BaSrZn6In (No. 164) (P-3m1 atomic arrangement with 100% mixed pairs) was studied in HSE06, where its calculated band gap equals 0.0 eV. Within r2SCAN, cubic K2SnCl6 (Fm-3m) is found to have a calculated band gap of 3.0 eV. Within DD-PBE0, C4H5NO4Se (P-1) (+2.4% uniaxial strain along [010], other dimensions held) is found to have a calculated band gap of 5.7 eV. Within ωB97X, Cs2BaCd2Se4 (No. 12) is found to have a calculated band gap of 6.6 eV.